First-principles data

Within HISS, Ti on Si's site near the interface of pseudomorphic Si0.75Ge0.25 on Si(001) (2.0 Å on the Si side of interface 1, site bonded to 4 Si atoms) (remark: one site in one model; shallow levels aren't counted) is found to have an energetically favoured charge state with E<sub>F</sub> at the top of the Si<sub>0.75</sub>Ge<sub>0.25</sub> valence band of 0.00 e and a stable charge state for the Fermi level at the Si<sub>0.75</sub>Ge<sub>0.25</sub> conduction band minimum of -1 e.

Within TASK, interstitial H near the interface of SiO2 on relaxed Si0.75Ge0.25(001) (0.2-Å depth in Si<sub>0.75</sub>Ge<sub>0.25</sub> relative to interface 1, 2 Si first neighbours at q = +1 versus 1 at q = -1) (remark: one site in one model; shallow levels aren't counted; its depth differs with its charge) is found to have an energetically favoured charge state with E<sub>F</sub> at the top of the Si<sub>0.75</sub>Ge<sub>0.25</sub> valence band of 1 e and a stable charge state for the Fermi level at the Si<sub>0.75</sub>Ge<sub>0.25</sub> conduction band minimum of -1 e.